{"formula": "cubic diamond (carbon)", "case": "carbon self-interstitial complexed with oxygen at a substitutional site (C_i–O_C)", "xc": "r²SCAN", "association energy ((O_C–C_i)^{×} formed from O_C^{×} + C_i^{×}, > 0 is attractive) [eV]": 9.10}